DFT results

| formula | method | remark | result |
|---|---|---|---|
| F_1 on Cu(111) | transition-state theory on PBEsol with r2SCAN+rVV10's prefactor | the same calculation in r2SCAN+rVV10 missed its lab check on barriers; only a scale, as the barrier is under 3 kT | per-path rate constant for hopping in the lowest-barrier direction at 250 °C 4.1e+11 s⁻¹; per-path rate constant for hopping in the lowest-barrier direction at 400 °C 6.6e+11 s⁻¹ |
| single Mo adatom on Ru(0001) with Al in a quarter of its top layer | transition-state theory on r2SCAN+rVV10 with PBEsol's prefactor | not checked against measurements; the program warned about an electronic state; the slab's magnetism may be an artefact; the added element's arrangement is assumed | per-path rate constant for hopping in the lowest-barrier direction at 25 °C 5.1e-12 s⁻¹; per-path rate constant for hopping in the lowest-barrier direction at 100 °C 3.2e-07 s⁻¹; per-path rate constant for hopping in the lowest-barrier direction at 250 °C 0.091 s⁻¹; per-path rate constant for hopping in the lowest-barrier direction at 400 °C 96 s⁻¹ |
| oxygen adatom on graphene | transition-state theory on r2SCAN+rVV10 | this method missed its lab check on barriers | per-path rate constant for hopping in the lowest-barrier direction at 25 °C 0.95 s⁻¹; per-path rate constant for hopping in the lowest-barrier direction at 100 °C 530 s⁻¹; per-path rate constant for hopping in the lowest-barrier direction at 250 °C 740000 s⁻¹; per-path rate constant for hopping in the lowest-barrier direction at 400 °C 4.2e+07 s⁻¹ |
| Hf/TiN(100) (single adatom, bare surface) | transition-state theory on rev-vdW-DF2 with r2SCAN+rVV10's prefactor | the same calculation in r2SCAN+rVV10 missed its lab check on barriers; the program warned about an electronic state; only a scale, as the barrier is under 3 kT | per-path rate constant for hopping in the lowest-barrier direction at 400 °C 7.9e+10 s⁻¹ |